First-principles data

formula & symmetry & case & functional & remark & result \\
\hline
PuS & Pm-3m & - & HSE06 hybrid DFT & - & magnetic moment 3.00 μB/atom \\
Rb$_{2}$AsGeH & No. 11 & - & rev-vdW-DF2 & - & atomic volume 28.3 Å³/atom \\
GdSbO$_{4}$ & No. 13 & - & SCAN+rVV10 & - & magnetic moment 1.17 μB/atom \\
Ba2LaTaO6 & C2/m & -1% uniaxial strain along [100] & HSE06 hybrid DFT & - & computed minimum direct energy gap 5.199 eV \\
Ti2InN & R-3m & - & r2SCAN meta-GGA & - & formation energy from the elements -1.18 eV per atom \\
pyrite-type SiN$_{2}$ & - & +2.4% [001] uniaxial strain, lateral dimensions fixed & mBEEF & - & strain energy 8.638 meV/atom; axial stress under uniaxial loading (tensile positive) 16.42 GPa \\
Ba2Pd2SeS3 & C2 & - & HSE12 & - & computed VBM–CBM gap 1.68 eV \\
La6IrO12 & R-3 & - & DFT-LDA & - & formation energy from the elements -3.21 eV per atom \\
LiVSe2 & P-3m1 & at 4 GPa & HSE06 hybrid DFT & - & magnetic moment 0.50 μB/atom \\
MoPO5 & C2/c & under 4 GPa & r2SCAN meta-GGA & doubtful: two programs disagree under PBEsol & largest on-site spin moment 0.946 μB \\
Sc$_{2}$Se$_{3}$ & No. 70 & +3% [001] uniaxial strain & r2SCAN meta-GGA & - & m$_{h}$* (harmonic average over directions) 0.367 m₀; strain energy 5.939 meV/atom; axial stress under uniaxial loading (tensile positive) 2.652 GPa \\
Cr$_{3}$Al$_{2}$Ga$_{2}$ & No. 65 & - & MVS & - & magnetic moment 1.31 μB/atom \\